Calculations on In-P bond breaking by OH⁻(aq) in InP modeled as an In(OH)2(H2O)-PH2 cluster (2 further explicit waters, etchant at 1 mol/L, an alternative to the lowest path found, hydrolysis) with ωB97M-V/C-PCM//B3LYP-D4 (remark: this method missed its lab check; the vibrations don't confirm a saddle; the metal has fewer neighbors than in many solids, so may react far more easily than its film; the metal may hold too few waters; ωB97M-V's barriers on metals are below measured ones) yield a largest free energy barrier at 25 °C measured from the reactants or any preceding minimum of 138.0 kJ/mol.